First-principles data

crystal	space group	system	method	remark	E_b (positive if bound) [eV]
Ru	P63/mmc, no. 194	defect pair of interstitial nitrogen and off-center chlorine substituting for ruthenium, supercell: 96 sites, separation: 3.52 Å, shared host neighbors: none, Ru neighbors: 3 for Cl, 6 for N	r2SCAN meta-GGA	not checked against measurements; may include binding to the vacancy beside Cl; the interaction reaches far, so further shells and periodic images may matter	0.307